1. Al₈Mo₃ (space group C2/m), (111) top surface, current along [1-10], single crystal with fully diffuse surfaces: r2SCAN + a Boltzmann size-effect model (remark: not checked against measurements; its bulk resistivity comes from a calculation that missed its lab check; it has a gap in HSE06, so may be no metal) thin-film resistivity at 295 K (5 nm thick) 508 μΩ cm, thin-film resistivity at 295 K (10 nm thick) 380 μΩ cm, thin-film resistivity at 295 K (20 nm thick) 304 μΩ cm
2. Ga at the Σ5 (310)[001] symmetric tilt grain boundary in fcc Cu, one solute atom per 0.81 nm²: r2SCAN (remark: only its sign was checked against measurements) Rice-Wang change in the work of separation per solute atom (negative if embrittling) (solute at its most stable site on either fracture surface) -0.30 eV, change in the work of separation per area (solute at its most stable site on either fracture surface) -0.06 J/m²
3. free pair of neutral arsenic and krypton atoms, lowest electronic state found, head-on collision, by centre-of-mass energy: scalar-relativistic ωB97M-V (remark: not checked against measurements) distance of closest approach (at 1 eV) 2.627 Å, distance of closest approach (at 3 eV) 2.092 Å, distance of closest approach (at 10 eV) 1.710 Å, distance of closest approach (at 30 eV) 1.416 Å, distance of closest approach (at 100 eV) 1.102 Å, distance of closest approach (at 300 eV) 0.837 Å
4. amorphous oxide with a metal composition of In:Ga:Zn = 4:2:3, O atom (bonded to 4 In; 2.52 Å from the defect) at interstitial H (charge -1; as H on metal; nearest metals In at 1.9 Å, In at 1.9 Å, Ga at 2.8 Å, Ga at 2.9 Å and In at 3.2 Å): r2SCAN (remark: such values missed their lab check; a learned potential made the glass; usually not the lowest form at this charge) quadrupole coupling C_Q of ¹⁷O -1.86 MHz, field-gradient asymmetry η 0.33
5. GeSi₃ (space group P4̄m2), boron at an interstitial site, an ordered alloy: r2SCAN with HSE06 band edges (remark: a lower state may be missing; such peaks were too low in GaN; this method missed its lab check on levels) emission peak if radiative (hole capture at charge -1) 0.55 eV
6. monoclinic (P21/c) HfO2 with Gd on 6.25% of the cation sites and compensating vacancies on 1.56% of the O sites, clamped to the polar phase's (001) plane at +2% biaxial strain, in its own lowest orientation, one quasi-random Hf30Gd2O63 cell: r2SCAN+rVV10 (remark: not checked against measurements) mean static permittivity (at fixed strain) 17.2, static permittivity normal to the film (at fixed strain, with its long axis in the film's plane and its twofold axis in the film's plane) 19.3, mean optical permittivity 4.50, lowest principal static permittivity (at fixed strain) 14.7, middle principal static permittivity (at fixed strain) 17.4, highest principal static permittivity (at fixed strain) 19.4
7. paratellurite (tellurium dioxide), indium substitutional on tellurium, with the pure elements as reservoirs: r2SCAN with HSE06 band edges (remark: not checked against measurements) formation energy with Fermi level in mid gap -1.05 eV, most stable charge with Fermi level in mid gap -1 e
8. the reaction Ir(Cp)* → Ir* + (Cp)* on Ir(111) precovered with 5.8 O per nm², 1.03 nm² cell: RPBE//rev-vdW-DF2 (remark: DFT didn't follow the whole path) activation barrier from the adsorbed reactant 3.18 eV, reverse activation barrier from the separately adsorbed products 2.15 eV, energy of the transition state less that on the clean surface, both relative to the gas 1.59 eV